Calculated properties

SiH2 adsorbed on bare Rh(111), coverage 1.01 per nm², intact by r2SCAN+rVV10 (remark: this method missed its lab check; partly dissociated, with a bond stretched by over 18%; at best metastable, as a reacted form is lower in r2SCAN+rVV10) → adsorption energy (negative if bound) -4.79 eV
HBr adsorbed on Co(0001), with a full layer of H in fcc hollows, coverage 1.19 per nm², intact by r2SCAN+rVV10 → shortest nonbonded distance from adsorbate H to surface Co 3.08 Å, largest change in Br-H bond length on adsorption 0.007 Å
the reaction CCHCHCCCHO* → CCHCHCCCO* + H* on Ir(211) by harmonic transition-state theory on RPBE//rev-vdW-DF2 → log10 of the forward rate constant in s⁻¹ (200 °C) 8.2, log10 of the forward rate constant in s⁻¹ (300 °C) 9.3, log10 of the forward rate constant in s⁻¹ (400 °C) 10.0, log10 of the backward rate constant in s⁻¹ (300 °C, per site at unit coverages) 4.9
wet-etch step in which NH3 in water breaks the Si-O bond of the SiO2 cluster model Si(OSiH3)3-OH, 3 further explicit waters, etchant at 1 mol/L, associative path by PBE0-D3(BJ)/SMD//B3LYP-D4 (remark: this method missed its lab check) → Gibbs energy of the third intermediate relative to the separated reactants (adduct, 25 °C) 81.3 kJ/mol, Gibbs energy of the fourth transition state relative to the separated reactants (Si-O breaks, 25 °C) 88.8 kJ/mol